First-principles data

Hf0.5Zr0.5O2 in the tetragonal P42/nmc phase with 9.38% lanthanum and 9.38% vanadium substitution on the cation sublattice (stress-free, one quasi-random Hf13Zr13La3V3O64 cell) was studied in DFT (LDA) (remark: not checked against measurements; the tetragonal cell is distorted, and is tetragonal only on average), where its mean optical permittivity equals 5.57.

Within hybrid DFT (HSE06), an O monovacancy near the interface of ZnO(11-20) capped with amorphous Al2O3 (3.5 Å into the amorphous Al2O3 from interface 2, at a site bonded to 3 Al) (remark: one site in one model; one charge is only metastable; a nearby site is lower; a lower state of another sort isn't counted; not converged with the cell's size; a lower structure may be missing; this method missed its lab check) is found to have a transition level above valence band of ZnO (+2/+1) of 2.88 eV, a transition level below conduction band of ZnO (+2/+1) of -0.35 eV, a transition level above valence band of amorphous Al2O3 (+2/+1) of 3.25 eV and a transition level below conduction band of amorphous Al2O3 (+2/+1) of 2.19 eV.

Co on Al's site at the threading screw (c-type) dislocation in AlN [P63mc] (Burgers vector [0001], line along [0001], lowest core structure found, one defect per 10.0 Å of line) was studied in DFT (r2SCAN), where its distance from Co to its nearest atom (at the core, charge -1) equals 1.90 Å, its Löwdin charge of Co (at the core, charge -1) equals 0.96 e, its Hirshfeld moment of Co (at the core, charge -1) equals 0.95 μB, its distance of its best site from the core's centre (charge -1) equals 1.5 Å and its excess Voronoi volume of its best site in the clean core (charge -1) equals 3.8 %.

Within harmonic transition-state theory on optB88-vdW//rev-vdW-DF2, SiFN(CH3)2(ads) → N(CH3)2(ads) + SiF(ads) on NiSi(010) (Ni–Si termination, axis order b < a < c) (remark: the same calculation in rev-vdW-DF2 missed its lab check on barriers) is found to have a log10 of the forward rate constant in s⁻¹ (200 °C) of 10.5, a log10 of the forward rate constant in s⁻¹ (300 °C) of 11.0, a log10 of the forward rate constant in s⁻¹ (400 °C) of 11.4 and a log10 of the backward rate constant in s⁻¹ (300 °C, per site at unit coverages) of 11.9.

Within harmonic transition-state theory on optB88-vdW//rev-vdW-DF2, the reaction Ni(tmeda)Cl* + Al(C2H5)3Cl* → Ni(tmeda)(C2H5)Cl* + Al(C2H5)2Cl* on Al-terminated Ni2Al3(10-11) (tmeda: tetramethylethylenediamine) (remark: the same calculation in rev-vdW-DF2 missed its lab check on barriers; the path may rise further; only an estimate, as no saddle converged) is found to have a log10 of the forward rate constant in s⁻¹ (200 °C, per site at unit coverages) of -0.2, a log10 of the forward rate constant in s⁻¹ (300 °C, per site at unit coverages) of 1.8 and a log10 of the forward rate constant in s⁻¹ (400 °C, per site at unit coverages) of 3.3.

The removal of one surface atom as SCl(g) on monolayer MoS2, after adsorbing 8.6 Cl per nm² (1.40 nm² cell) was studied in rev-vdW-DF2//r2SCAN+rVV10 (remark: not checked against measurements; a rebuilt layer, which a real surface needn't reach; an upper bound), where its removal energy (at the easiest site found, with any ligands taken from the surface) equals 3.42 eV.

Ge migration by the interstitial mechanism in HfSiO4 [I41/amd] (path: the lowest for long-range travel along one line, charge +4) was studied in DFT (r2SCAN) (remark: depends on the cell's size; a rival form or path lies close; not checked against measurements), where its lowest principal value of the saddle's elastic dipole less the ground state's orientation average (positive if it expands the crystal) equals -6.7 eV, its middle principal value of the saddle's elastic dipole less the ground state's orientation average (positive if it expands the crystal) equals -4.4 eV and its highest principal value of the saddle's elastic dipole less the ground state's orientation average (positive if it expands the crystal) equals 7.0 eV.

the gas-phase reaction Hf(OMe)3(SMe) → Hf(OMe)3 + SMe was studied in a collision-limit estimate on PBE0-D3(BJ) (remark: not checked against measurements), where its log10 of an upper bound on the high-pressure rate constant in s⁻¹ (200 °C) equals -20.8, its log10 of an upper bound on the high-pressure rate constant in s⁻¹ (300 °C) equals -13.8 and its log10 of an upper bound on the high-pressure rate constant in s⁻¹ (400 °C) equals -8.9.

An ordered monolayer of the phosphonic acid C18H39O3P (R-PO(OH)2 → RPO3* + H2, R = octadecyl) on bare Ta(110) (5.21 molecules per nm², 2 per cell) was studied in r2SCAN+rVV10 on rev-vdW-DF2 geometries (remark: this kind of calculation missed its lab check; such changes were mostly too negative), where its change in work function on coating equals -3.16 eV.

An In atom (bonded to 6 O; 2.78 Å from the defect) at interstitial H (charge +1; as a hydroxyl; nearest metals Ga at 2.4 Å, Ga at 2.4 Å, Ga at 2.4 Å, In at 2.8 Å and In at 2.9 Å) in a-In-Ga-O (cation ratio In:Ga = 2:1) was studied in DFT (r2SCAN) (remark: such values missed their lab check, which had only other elements; a learned potential made the glass), where its quadrupole coupling C_Q of ¹¹⁵In equals -176 MHz and its field-gradient asymmetry η equals 0.29.

An In atom (neighbours O at 2.09, 2.18, 2.27, 2.28 and 2.38 Å; H at 1.79 Å; nearest metal Zn at 2.95 Å; 1.79 Å from the defect) at an O vacancy with one H 3.0 Å away (charge -1; as H on metal; the missing O was bonded to 1 Ga and 2 Zn; the metals nearest to the vacant site are Ga at 1.6 Å, Zn at 1.7 Å, Zn at 2.0 Å, Zn at 3.0 Å and Zn at 3.2 Å) in amorphous indium gallium zinc oxide with an atomic ratio of In:Ga:Zn = 5:1:3 was studied in LAK ΔSCF on r2SCAN geometries (remark: not checked against measurements; a learned potential made the glass; it may ionize in a larger cell; metals trap two of the electrons, and in HSE06 such forms are almost never as stable as charge +1; without the cell's charged background, about 0.2 eV higher per unit of positive charge), where its core-level In 3d binding-energy shift (relative to its element's mean in the defect-free film) equals -0.45 eV.

A surface Ta atom (bonded to 5 N and H, and to C of the adsorbate; 0.7 Å below the adsorbate-free surface's top heavy atom; one of 2 alike) beside intact adsorbed InMe3 on clean cubic TaN(100) in a distorted geometry (coverage 0.65 per nm²) was studied in RPBE ΔSCF on r2SCAN+rVV10 geometries (remark: its lab check passed, but had no case like this; the thin slab distorts; the surface is metastable, as it has a lower form; the slab is probably too thin, so it may be 0.4 eV off; at best metastable, as a reacted form is lower), where its core-level Ta 4f7/2 binding-energy shift (relative to the substrate's own line) equals -0.08 eV.